Calculations on an F atom (bonded to Mo; one of 2 alike) of intact adsorbed MoF6 on hydroxylated monoclinic HfO2(-111), with 2.3 terminal OH, 2.3 bridging OH and 2.3 H2O per nm² (coverage 0.76 per nm²) with r2SCAN ΔSCF on r2SCAN+rVV10 geometries (remark: not checked against measurements; a bond of the surface opens) yield a ΔBE_initial(F 1s) vs. F bonded to Mo in MoF6(g) of -1.93 eV.

Calculations on an F atom (in F6W; bonded to W; one of 2 alike) of reacted WF6 (split into F5W (on O and Zn) and F (on Zn)) on fluorinated ZnO(10-10) surface of wurtzite, 11.9 F per nm² (surface coverage 0.75 nm⁻²) with r2SCAN ΔSCF on r2SCAN+rVV10 geometries (remark: not checked against measurements; the surface is metastable, as it has a lower form; other products may be lower) yield a ΔBE_initial(F 1s) vs. F bonded to W in WF6(g) of -0.08 eV.